Task: estimate the DFT-LDA result for In incorporated on the Si sublattice (In_Si) in full-Heusler Co2FeSi (1/8 substitution).
Answer: M_tot per cell 40.07 μ_B and highest spin moment of any atom 2.597 μ_B

Task: estimate the DFT-LDA result for TiNbMn3Fe in #36.
Answer: mean atomic volume 12 Å3/atom

Task: estimate the PET-MAD-S 1.6 (machine-learned potential) result for the rock-salt lead(II) telluride (001) surface in #225 (t_film = 9.8 Å).
Answer: surface energy γ 0.3 J/m^2

Task: estimate the r2SCAN+D3(BJ) result for Tl3Al3Se5Te in Cm.
Answer: calculated energy band gap 1.2 eV